AlCaCu (space group P31m) | WC | density of states within about 0.4 eV of the Fermi energy: 0.538 states/eV per atom
LaMgNi₂Si₂ (space group C2/m), substitutional Fe impurity at the Ni site, site fraction 1/8 | r2SCAN+rVV10 | density of states within about 0.4 eV of the Fermi energy: 0.554 states/eV per atom | spin polarization near the Fermi level: 2.78 % | total spin magnetic moment of the cell: 1.882 μB | highest spin moment of any atom: 2.187 μB
MoPd₆Zn (space group P4/mmm) | SG4 | density of states within about 0.4 eV of the Fermi energy: 0.649 states/eV per atom
Mg₂S₈ScTi₃ (space group R-3m), neutral Ti-site vacancy, 28 atoms/cell | DFT-r2SCAN | density of states within about 0.4 eV of the Fermi energy: 0.311 states/eV per atom
AlB2-type B₂Mn, substitutional Sn impurity at the Mn site, site fraction 1/8 | GAM (remark: doubtful: it relaxed to a cell whose proportions differ from the given one's by over 8%) | density of states within about 0.4 eV of the Fermi energy: 0.337 states/eV per atom | spin polarization near the Fermi level: -17.90 % | total spin magnetic moment of the cell: 3.167 μB | highest spin moment of any atom: 2.427 μB
ordered InP₀.₅As₀.₅ (space group P4/mmm) | DFT-PBEsol | density of states within about 0.4 eV of the Fermi energy: 0.536 states/eV per atom
P₃SSe₄Y₈ (space group R-3m), neutral P self-interstitial, 32 atoms/cell | MVS | density of states within about 0.4 eV of the Fermi energy: 0.251 states/eV per atom
Hf₄InSn (space group P4/mcc) | DFT-HSE06 | density of states within about 0.4 eV of the Fermi energy: 0.504 states/eV per atom
Ba₂Nb₅O₉ (space group P4/mmm), substitutional Hf impurity at the Nb site (4-fold site), 20% Hf doping | DFT-PBEsol | density of states within about 0.4 eV of the Fermi energy: 0.279 states/eV per atom
CaIrSr₂ (space group Pnma) | AM05 | density of states within about 0.4 eV of the Fermi energy: 0.557 states/eV per atom
P₂Pd₇Sc (space group I4/mmm), substitutional Co impurity at the Pd site (10-fold site), site fraction 1/35 | DFT-r2SCAN | density of states within about 0.4 eV of the Fermi energy: 0.362 states/eV per atom
InPt₆Ti (space group P4/mmm), neutral Ti-site vacancy, 32 atoms/cell | DFT-PBEsol | density of states within about 0.4 eV of the Fermi energy: 0.614 states/eV per atom
Ag₂Ba₅Sn (space group Fmmm) | DFT-PBEsol | density of states within about 0.4 eV of the Fermi energy: 0.959 states/eV per atom
CoGa₄Ir₂ (space group R-3m) | DFT-r2SCAN | density of states within about 0.4 eV of the Fermi energy: 0.527 states/eV per atom
Ni6Cu5Al (space group Immm) | WC | density of states within about 0.4 eV of the Fermi energy: 1.102 states/eV per atom
CaYC4 (space group P4/nmm) | v2-sregTM | density of states within about 0.4 eV of the Fermi energy: 0.188 states/eV per atom
BCoLaRh₂ (space group P2/m), substitutional Fe impurity at the Co site, site fraction 1/6 | optB88-vdW | density of states within about 0.4 eV of the Fermi energy: 0.648 states/eV per atom | spin polarization near the Fermi level: -49.06 % | total spin magnetic moment of the cell: 5.416 μB | highest spin moment of any atom: 2.032 μB
CoMoRuSi₃ (space group R3m), substitutional Mn impurity at the Mo site (4-fold site), site fraction 1/6 | HSEsol | density of states within about 0.4 eV of the Fermi energy: 0.235 states/eV per atom
AlSc₂Y (space group P4mm), substitutional In impurity at the Al site, site fraction 1/8 | DFT-HSE06 | density of states within about 0.4 eV of the Fermi energy: 0.935 states/eV per atom
Cu₄Pd₇Ti (space group P-3m1) | DFT-HSE06 | density of states within about 0.4 eV of the Fermi energy: 0.356 states/eV per atom
Cu (space group C2/m), substitutional Fe (site 1 of 2), site fraction 1/27 | r2SCAN+rVV10 | density of states within about 0.4 eV of the Fermi energy: 0.337 states/eV per atom | spin polarization near the Fermi level: -19.33 % | total spin magnetic moment of the cell: 2.84 μB | highest spin moment of any atom: 2.984 μB
Ca2MgAu3Al4 (space group C222), Sn substituting for Al (site 3 of 3), 1 in 12 | r2SCAN+D3(BJ)-ATM | density of states within about 0.4 eV of the Fermi energy: 0.465 states/eV per atom
Al₄La (space group I4/mmm), neutral B at an interstitial site, 25 atoms/cell | DFT (LDA) | density of states within about 0.4 eV of the Fermi energy: 0.454 states/eV per atom
AgCl₈Cu (space group C2) | r2SCAN+D3(BJ) | density of states within about 0.4 eV of the Fermi energy: 0.432 states/eV per atom
HfZrAsP (space group P-3m1), neutral P-on-As antisite, 32-atom cell | DFT-r2SCAN | density of states within about 0.4 eV of the Fermi energy: 0.271 states/eV per atom
Bi₃La₇N₂ (space group I4/mmm), neutral Bi-on-La antisite defect (site 1 of 3), 24 atoms/cell | DFT-PBEsol | density of states within about 0.4 eV of the Fermi energy: 0.712 states/eV per atom
MgPd₄ScSn₂ (space group R-3m), neutral Mg-site vacancy, 32 atoms/cell | GAM | density of states within about 0.4 eV of the Fermi energy: 0.476 states/eV per atom
Nb₆S₈Sn (space group P-3), substitutional O impurity at the S site (6-fold site), site fraction 1/16 | DFT-HSE06 (remark: doubtful: this method may have relaxed the cell to another structure than the given one) | density of states within about 0.4 eV of the Fermi energy: 0.160 states/eV per atom
AuCu₄Sn (space group F-43m), neutral Au-on-Sn antisite defect, 24 atoms/cell | vdW-DF2 | density of states within about 0.4 eV of the Fermi energy: 0.370 states/eV per atom
AlSc₄Zn₃ (space group R-3m) | DFT-r2SCAN | density of states within about 0.4 eV of the Fermi energy: 0.653 states/eV per atom
ordered In₁.₅Ga₁.₅S₄ (space group Imm2) | DFT-PBEsol | density of states within about 0.4 eV of the Fermi energy: 0.275 states/eV per atom
Ir₂PdSi₂ (space group P4/mbm), neutral Ir-site vacancy, 40 atoms/cell | r2SCAN-L | density of states within about 0.4 eV of the Fermi energy: 0.347 states/eV per atom